Within HSE06 ΔSCF on r2SCAN geometries, a Ga atom (with a share of the trapped electrons; neighbours O at 1.86, 1.88 and 1.89 Å; nearest metal In at 2.86 Å; 1.56 Å from the defect) at an O vacancy (charge 0; the missing O was bonded to 2 In and 1 Ga; nearest metals Ga at 1.6 Å, In at 1.9 Å, In at 2.6 Å, Ga at 3.1 Å and In at 3.6 Å) in amorphous oxide of In and Ga in the atomic ratio 2:1 (remark: not checked against measurements; a learned potential made the glass) is found to have a ΔBE(Ga 2p) relative to the Ga mean in the defect-free film of -0.56 eV.